First-principles data

We ran r²SCAN on Sr3MgGe2O8 in C2/c and found that its shear elastic modulus is 54.7 GPa, its modulus of elasticity in tension is 138 GPa, its Poisson's ratio ν is 0.26, its crystallographic density D$_{x}$ is 4.91 g/cm^3, its incompressibility K is 95.9 GPa and its universal anisotropic index is 0.42.